DFT results

Within the study of a defect (r2SCAN+rVV10, against HSE06's band edges, with one trapped carrier's self-interaction removed), P_S in orthorhombic ordered MgTe0.75S0.25 (Pmm2, No. 25) is found to have a ΔH_f of the defect at E_F = E_VBM + E_g/2 in its most favorable growth limit of 0.54 eV and a ΔH_f of the defect at E_F = E_VBM + E_g/2 on its energetically preferred site, in its most favorable growth limit of 0.54 eV.

Cd_Bi in trigonal As2Bi4Se3 (P-3m1, No. 164) was studied in the study of a defect (r2SCAN+rVV10, against HSE06's band edges), where its ΔH_f of the defect at E_F = E_VBM + E_g/2 in its most favorable growth limit equals 0.62 eV and its ΔH_f of the defect at E_F = E_VBM + E_g/2 on its energetically preferred site, in its most favorable growth limit equals 0.62 eV.

Within the study of a defect (r2SCAN+rVV10, against HSE06's band edges), Be_i in monoclinic Ag2CdS2Se2Sn (C2, No. 5) is found to have a ΔH_f of the defect at E_F = E_VBM + E_g/2 in its most favorable growth limit of 1.98 eV and an interstitial formation energy at mid-gap (elemental reference) of -0.18 eV.

Al_i in pseudowollastonite-type GeO3Sr was studied in the study of a defect (r2SCAN, against HSE06's band edges), where its ΔH_f of the defect at E_F = E_VBM + E_g/2 in its most favorable growth limit equals 0.90 eV and its interstitial formation energy at mid-gap (elemental reference) equals -3.13 eV.